DFT results

Task: estimate the HSE06 result for CrSrCsCl6 (P312).
Answer: theoretical band gap 4.34 eV

Task: estimate the r2SCAN+rVV10 result for C15H20O3 (P-1).
Answer: volume 7.9 Å³/atom

Task: estimate the HSE06 result for CdLiCl3 (P21/m).
Answer: theoretical band gap 5.21 eV

Task: estimate the r2SCAN result for La2Ag6Zn (P-3m1).
Answer: field gradient Vzz (La) -1.21 ×10²¹ V/m², field gradient's asymmetry (La) 0.00, quadrupole coupling size (La) 6.00 MHz, highest NQR line (La) 1.29 MHz, field gradient Vzz (Ag) 5.31 ×10²¹ V/m² and field gradient's asymmetry (Ag) 0.50